{"formula": "CrTi6C4Zr", "sg": "P-6m2", "xc": "PBEsol", "magnetic moment [μB/atom]": 0.2}
{"formula": "WVSeTe3", "sg": "P3m1", "xc": "LDA", "magnetic moment [μB/atom]": 0.1}
{"formula": "CrN", "sg": "No. 225", "case": "keeping the NbN lattice", "xc": "PW91", "magnetic moment [μB/atom]": 1.4}
{"formula": "Ni2CoFe", "sg": "No. 25", "xc": "PBE", "magnetic moment [μB/atom]": 1.4}
{"formula": "GaMnNi2", "sg": "No. 225", "case": "+0.75% axial strain in the [111] direction", "xc": "PBE", "magnetic moment [μB/atom]": 1.0, "observed": "unstrained GaMnNi2 (L21, Fm-3m): saturation moment per atom = 1.04 μB (spontaneous magnetisation at 4.2 or 5 K)"}
{"formula": "RhPt2Pd2Au3", "sg": "P2/m", "case": "-3% biaxial strain in the (001) plane, other dimensions held", "xc": "LDA", "remark": "doubtful", "magnetic moment [μB/atom]": 0.0}
{"formula": "Co5Fe", "sg": "No. 164", "xc": "PBE", "magnetic moment [μB/atom]": 1.8}
{"formula": "ErMg", "sg": "No. 221", "xc": "r²SCAN", "magnetic moment [μB/atom]": 1.5}
{"formula": "L10 MnAl", "xc": "WC", "magnetic moment [μB/atom]": 1.2}
{"formula": "Pd3Co3Fe2", "sg": "No. 47", "xc": "PBE", "magnetic moment [μB/atom]": 1.5}
{"formula": "β-FeB", "sg": "No. 62", "case": "(001) in-plane biaxial strain of +1%", "xc": "r²SCAN", "magnetic moment [μB/atom]": 1.0, "observed": "unstrained FeB (FeB type, Pnma): saturation moment per atom = 0.56 μB (bulk magnetic measurements)"}
{"formula": "TiF2", "sg": "Fm-3m", "xc": "r2SCAN+rVV10", "magnetic moment [μB/atom]": 0.7}
{"formula": "FeCl3", "case": "sheet", "xc": "revPBE", "remark": "not the ground state", "magnetic moment [μB/atom]": 1.2}
{"formula": "CoFeB2", "sg": "No. 31", "xc": "PBEsol", "magnetic moment [μB/atom]": 0.3}
{"formula": "FePbO2", "sg": "No. 123", "xc": "PW91", "magnetic moment [μB/atom]": 1.0}
{"formula": "MnS", "sg": "No. 36", "xc": "WC", "magnetic moment [μB/atom]": 0.0}